First-principles data

1. first intermediate in the aqueous cleavage of the Ti-N bond of TiF3-NH2 (a cluster model of the oxidised surface of a nitride of Ti) by H2O2 (keeping its O-O bond), 3 further explicit waters, etchant at 1 mol/L, a path on which the metal first binds the new group; at this point: with the bond whole and a new group other than water on the metal: ωB97M-V/SMD//B3LYP-D4 WBI(Ti–N_leaving) 0.35, intrinsic atomic orbital (IAO) charge on the Ti center 1.57 e, IAO charge on the leaving N -0.79 e